Crystal	Space group	Case	Method	Remark	Lowest principal value of the saddle's elastic dipole less the ground state's orientation average (positive if it expands the crystal) [eV]	Middle principal value of the saddle's elastic dipole less the ground state's orientation average (positive if it expands the crystal) [eV]	Highest principal value of the saddle's elastic dipole less the ground state's orientation average (positive if it expands the crystal) [eV]
monoclinic HfO$_2$	P2$_1$/c	migration of the zirconium interstitial, path: the lowest for long-range travel along one line, charge +4	PBEsol	a rival form or path lies close; not checked against measurements	-4.1	9.7	16.6
4H-SiC	-	migration of the aluminum interstitial, path: the lowest for long-range travel within one plane, charge +3	PBEsol	not checked against measurements	-6.3	0.3	11.5